| compound | space group | case | functional | remark | result |
|---|---|---|---|---|---|
| Al4 Ba1 Se4 Sr1 Te4 | C222 | - | r²SCAN | - | ρ_calc 4.303 g/cm^3; ⟨dNN⟩ 2.612 Å; cell parameter a 6.517 Å; b lattice parameter 11.76 Å; c-axis lattice parameter 11.67 Å; Sr-site bond length averaged over the 8 nearest neighbours 3.450 Å |
| Ag4 Ge1 S8 Ti1 Zn2 | C2 | - | r²SCAN | - | atomic volume 21.6 Å³ per atom |
| Co2 Ni3 | C2/c | - | HSEsol | - | density of states within about 0.2 eV of the Fermi energy 0.283 states/eV per atom; spin polarization near the Fermi level -28.18 %; maximum site-projected spin moment 2.146 Bohr magnetons |
| Ag3 Bi2 Na3 | R-3m | - | GGA-PBEsol | - | atomic volume 25.7 Å³ per atom |
| Cu1 S2 | R-3m | - | rev-vdW-DF2 | - | lowest q = 0 optical phonon frequency ν_opt (minus sign if imaginary) 115.5 cm-1 |
| Li4FeN2 | Immm | - | optB86b-vdW | doubtful: it includes the strain energy of another functional's geometry | enthalpy of formation -0.35 eV per atom |
| LuMn2B6 | Immm | - | r²SCAN | - | total magnetic moment per atom 0.35 μB/atom |
| ZnV2Se4 | C2/m | - | BEEF-vdW | - | density of states within about 0.2 eV of the Fermi energy 0.518 states/eV per atom |
| Al1 O3 Ti1 | Pnma | - | r²SCAN | - | cell parameter a 5.193 Å; b lattice parameter 7.103 Å; c-axis lattice parameter 4.854 Å; ρ_calc 4.557 g/cm^3; ⟨dNN⟩ 1.913 Å |
| Pt3O4 | Pm-3n | -1.5% uniaxial strain along [001] | SevenNet-l3i5 (machine-learned potential) | - | atomic volume 13.0 Å³ per atom |
| Cu1 Pt2 Zn1 | I4/mmm | - | HSEsol | - | density of states within about 0.2 eV of the Fermi energy 0.253 states/eV per atom; ⟨vF⟩ 11.13 10⁵ m/s |
| Ba2ScAgO4 | P4/mmm | - | SevenNet-0 (machine-learned potential) | - | Hill-averaged shear modulus GH 31.94 GPa; E_Hill 84.00 GPa; C11 146.0 GPa; C12 40.32 GPa; C13 35.31 GPa; C33 168.2 GPa |